Computed values

- (101) tetragonal Ta3Mo2Fe surface (P4/mmm), 9.0 Å thick film: PBEsol+DMFT maximum PM-phase persistent d-shell moment 0.582 Bohr magnetons, instantaneous d-shell moment (maximum over sites) 1.888 Bohr magnetons, mass enhancement factor 1.301
- trigonal HfZr2TiSe8 (P3m1): PBEsol+DMFT maximum PM-phase persistent d-shell moment 0.065 Bohr magnetons, instantaneous d-shell moment (maximum over sites) 1.438 Bohr magnetons
- rhombohedral NiCu2Al2 (R-3m), substitutional Li on the Ni site, substituted fraction x = 1/7: PBEsol+DMFT maximum PM-phase persistent d-shell moment 0.274 Bohr magnetons, instantaneous d-shell moment (maximum over sites) 1.020 Bohr magnetons
- tetragonal CoPt4Pd (P4/mmm): PBEsol+DMFT maximum PM-phase persistent d-shell moment 1.480 Bohr magnetons, instantaneous d-shell moment (maximum over sites) 1.874 Bohr magnetons, mass enhancement factor 2.134
- Ti2Fe3Ge2 (R3m): PBEsol+DMFT maximum PM-phase persistent d-shell moment 0.733 Bohr magnetons, instantaneous d-shell moment (maximum over sites) 1.817 Bohr magnetons
- RhSeI (P21/m): PBEsol+DMFT maximum PM-phase persistent d-shell moment 0.000 Bohr magnetons, instantaneous d-shell moment (maximum over sites) 1.160 Bohr magnetons
- cubic HfRhPdSn (F-43m), neutral Sn vacancy, 32-atom supercell: PBEsol+DMFT maximum PM-phase persistent d-shell moment 0.069 Bohr magnetons, instantaneous d-shell moment (maximum over sites) 1.181 Bohr magnetons
- CoPtF6 (P-31c), Cr substituting for Co, 25% Cr: PBEsol+DMFT maximum PM-phase persistent d-shell moment 2.965 Bohr magnetons, instantaneous d-shell moment (maximum over sites) 3.059 Bohr magnetons
- (001) tetragonal Cr2As surface (P4/nmm), 6.2 Å thick film: PBEsol+DMFT maximum PM-phase persistent d-shell moment 2.005 Bohr magnetons, instantaneous d-shell moment (maximum over sites) 2.727 Bohr magnetons
- orthorhombic PbPdO2 (Imma): PBEsol+DMFT maximum PM-phase persistent d-shell moment 0.025 Bohr magnetons, instantaneous d-shell moment (maximum over sites) 0.873 Bohr magnetons
- ilmenite-type ZnSnO3 (R-3), substitutional Cu on the Sn site, substituted fraction x = 1/8: PBEsol+DMFT maximum PM-phase persistent d-shell moment 0.452 Bohr magnetons, instantaneous d-shell moment (maximum over sites) 0.975 Bohr magnetons
- hexagonal CrRhNi6 (P-6m2): PBEsol+DMFT maximum PM-phase persistent d-shell moment 2.764 Bohr magnetons, instantaneous d-shell moment (maximum over sites) 3.256 Bohr magnetons